Calculated properties

Ru(0001), with a quarter layer of O in hcp hollows (2×2), reaction Ru(tmm)(CO)3 → C7H5O3Ru* + H* (by C-H scission, on the surface's metal atoms; Ru(tmm)(CO)3 = tricarbonyl(trimethylenemethane)ruthenium) at a full inhibitor layer of aniline (bound by aniline → C6H6N* + ½ H2; 4.0 per nm²), 1.76 nm² cell
functional: r2SCAN+rVV10
remark: an unconfirmed saddle; includes a rearrangement of the surface; the inhibitors move aside, over an unknown barrier
reacting C···H separation at the transition state: 1.72 Å
reacting H···Ru separation at the transition state: 1.67 Å
reacting C···Ru separation at the transition state: 2.12 Å

a-HfO2 (6.7 OH/nm²), reaction O-H* + MoO2Cl2 → O-MoO2Cl* + HCl at a full inhibitor layer of bis(dimethylamino)dimethylsilane (bound by SiMe2(NMe2)2 + H* → SiC4H12N* + C2H7N; 1.7 per nm²), 1.19 nm² periodic slab, gas held at 10 Pa
functional: transition-state theory on r2SCAN+rVV10
remark: not checked against measurements; a structure isn't fully relaxed; from a constrained structure, not a true saddle; one patch of a glass that a learned potential made; with estimated vibrations
log10(r_net / s⁻¹) per site at 250 °C, competing reactions neglected: 4.2
log10(r_net / s⁻¹) per site at 400 °C, competing reactions neglected: 4.1
log10(r_net / s⁻¹) per site at 550 °C, competing reactions neglected: 3.9

bare (100) face of TiN, reaction C2H5S* + H2 → C2H6S + H* at a full inhibitor layer of diethyl sulfide (bound by Et2S → C2H5S* + C2H5*; 2.2 per nm²), 1.78 nm² periodic slab, gas held at 10 Pa
functional: transition-state theory on r2SCAN+rVV10
remark: this method missed its lab check on layers' densities and losses
Arrhenius activation energy for reaction from the adsorbed state (250 °C): 0.50 eV
log10 of the pre-exponential factor for the reaction from the adsorbed state in s⁻¹ at 250 °C: 12.0
log k (base 10, k in s⁻¹) for the surface reaction from the adsorbed state at 250 °C: 7.2
log10 kr (reverse reaction, kr in s⁻¹) at 250 °C: 12.4
Ea for desorption of the gaseous product (Arrhenius, 250 °C): 1.12 eV
log10 of the pre-exponential of the product desorption step in s⁻¹ at 250 °C: 17.2

bare (110) face of molybdenum, AlCl3 adsorbed, 1.12 nm² supercell
functional: transition-state theory on rev-vdW-DF2//r2SCAN+rVV10
remark: this method missed its lab check on desorption
Arrhenius parameter Ea of molecular desorption at 250 °C: 2.57 eV
log10 of the rate constant for non-dissociative desorption in s⁻¹ at 150 °C: -14.3
log10 of the rate constant for non-dissociative desorption in s⁻¹ at 250 °C: -8.4
log10 of the rate constant for non-dissociative desorption in s⁻¹ at 350 °C: -4.5
log10 of the rate constant for non-dissociative desorption in s⁻¹ at 450 °C: -1.7

bare W(110), reaction [C6H6N]* + Si(OH)(OtBu)3 → OH* + [C6H6N]Si(OtBu)3* (Si(OH)(OtBu)3 = tris(tert-butoxy)(hydroxy)silane) at a full inhibitor layer of aniline (bound by aniline → C6H6N* + ½ H2; 2.7 per nm²), 1.48 nm² cell
functional: optB88-vdW//r2SCAN+rVV10
remark: not checked against measurements; an unconfirmed saddle
ETS − E(separated reactants): 0.35 eV
activation barrier from the adsorbed state: 1.66 eV

a-Si3N4 with an areal density of 4.3 per nm² for NH2 and 4.3 per nm² for NH, triisobutylaluminium adsorbed, 2.33 nm² periodic slab, gas held at 10 Pa
functional: transition-state theory on r2SCAN+rVV10
remark: not checked against measurements; one patch of a glass that a learned potential made; the slab has a lower form
lg θeq for molecular adsorption at 250 °C, with no reactions considered: 0.0

a-Al2O3 (7.2 OH/nm²), MoO2Cl2 adsorbed on a full inhibitor layer of octylphosphonic acid (bound by OctPO3H2 → OctPO3H2*; 4.5 per nm²), less one molecule per cell,, 1.11 nm² supercell
functional: ωB97M-V//r2SCAN+rVV10
remark: not checked against measurements; includes a rearrangement of the surface; one patch of a glass that a learned potential made; the reference layer relaxed to a lower form; the slab has a lower form
molecular adsorption energy (negative if bound): -1.12 eV

(0001)-oriented 4H-SiC whose topmost Si atoms each carry one OH, reaction O-H* + Hf(OtBu)4 → O-Hf(OtBu)3* + tBuOH (Hf(OtBu)4 = tetrakis(tert-butoxo)hafnium), 1.80 nm² supercell
functional: HSE06-D3(BJ)//r2SCAN+rVV10
remark: not checked against measurements; on the hexagonally stacked one of this polytype's two terraces
net reaction energy with reactants and products at infinite separation: -1.52 eV

Ru(0001) surface covered by disordered RuO2 with 3.8 OH/nm² (Ru native-oxide model), reaction RuCpEt(CO)2 → Ru(C5H5)(CO)2* + Et* (RuCpEt(CO)2 = dicarbonyl(cyclopentadienyl)(ethyl)ruthenium), 1.57 nm² periodic slab, gas held at 10 Pa
functional: transition-state theory on r2SCAN+rVV10
remark: this method missed its lab check on sticking probabilities; one patch of a glass that a learned potential made; with estimated vibrations
log10 of the pre-exponential factor for the reaction from the adsorbed state in s⁻¹ at 250 °C: 13.1
log k (base 10, k in s⁻¹) for the surface reaction from the adsorbed state at 250 °C: 6.9

Si(100)-(2×1), with one NH2 and one H on each dimer, and every NH2 on the same side of the row, reaction MoOCl4 → MoCl4* + O*, 1.18 nm² cell, gas at 10 Pa
functional: transition-state theory on optB88-vdW//r2SCAN+rVV10
remark: r2SCAN+rVV10 missed its lab check on sticking probabilities; an electron probably moves on adsorption; with estimated vibrations
log10(r_net / s⁻¹) per site at 150 °C, competing reactions neglected: 2.9
log10(r_net / s⁻¹) per site at 250 °C, competing reactions neglected: 4.1
log10(r_net / s⁻¹) per site at 350 °C, competing reactions neglected: 4.0
log10(r_net / s⁻¹) per site at 450 °C, competing reactions neglected: 3.8

model of the native oxide film on cobalt, wurtzite CoO(0001) with bridging OH at a surface density of 5.7 nm⁻², HfCl4 adsorbed on a full inhibitor layer of butylphosphonic acid (bound by BuPO3H2 → PC4H10O3* + H*; 2.8 per nm²), 1.40 nm² supercell
functional: transition-state theory on optB88-vdW//r2SCAN+rVV10
remark: not checked against measurements; it binds more strongly between the inhibitors; this method nearly closes the oxide's gap; with estimated vibrations
Arrhenius parameter Ea of molecular desorption at 250 °C: 1.67 eV
log10 of the rate constant for non-dissociative desorption in s⁻¹ at 150 °C: -1.4
log10 of the rate constant for non-dissociative desorption in s⁻¹ at 250 °C: 2.4
log10 of the rate constant for non-dissociative desorption in s⁻¹ at 350 °C: 5.0

bare Ir(111), reaction MoCl5 → MoCl4* + Cl* at a full inhibitor layer of (dimethylamino)trimethylsilane (bound by SiMe3(NMe2) → SiC5H14N* + ½ H2; 1.9 per nm²), less one molecule per cell,, 1.59 nm² cell, gas at 10 Pa
functional: transition-state theory on r2SCAN+rVV10
remark: not checked against measurements; the product can fall back, so it assumes a further step that takes 1 s; with estimated vibrations
log10(r_net / s⁻¹) per site at 250 °C, competing reactions neglected: 1.8
log10(r_net / s⁻¹) per site at 400 °C, competing reactions neglected: 1.6
log10(r_net / s⁻¹) per site at 550 °C, competing reactions neglected: 1.5